| Formula | Symmetry | Functional | Direct-transition absorption onset at α = 1 × 10⁴ cm⁻¹ [eV] | Calculated absorption edge offset above Eg [eV] | Direct-transition absorption onset at α = 10 × 10⁴ cm⁻¹ [eV] | α_direct at λ = 589 nm [per μm] | Theoretical maximum power conversion efficiency of a 0.5 μm thick solar cell from direct absorption [%] |
|---|---|---|---|---|---|---|---|
| ZnZr(SO4)3 | R3c, rhombohedral | r2SCAN shifted to the HSE06 gap | 5.97 | 0.05 | 6.26 | 0.00 | 0.0 |
| Sr2InS4 | P-1 | r2SCAN+rVV10 shifted to the HSE06 gap | 3.62 | 0.86 | 4.17 | 0.00 | 3.1 |
| Mg3Se2S | Immm, orthorhombic | r2SCAN shifted to the HSE06 gap | 3.97 | 1.08 | 4.78 | 0.00 | 0.2 |
| Y2InSbO7 | Imma, orthorhombic | r2SCAN shifted to the HSE06 gap | 4.90 | 0.87 | 5.58 | 0.00 | 0.0 |
| Ba2Mn(AsO4)2 | P-1, triclinic | r2SCAN+U shifted to the HSE06 gap | 4.64 | 0.86 | 6.27 | 0.00 | 0.0 |
| C17H16F2O2 | P-1 | r2SCAN+rVV10 shifted to the HSE06 gap | 4.56 | 0.07 | 4.64 | 0.00 | 0.0 |
| PbCoPaO5 | C2/c, monoclinic | r2SCAN+U shifted to the HSE06 gap | 2.87 | 0.12 | 3.45 | 0.00 | 5.2 |
| Cr4Si4O13 | P-1 | r2SCAN+U shifted to the HSE06 gap | 2.76 | 0.01 | 2.78 | 0.00 | 6.6 |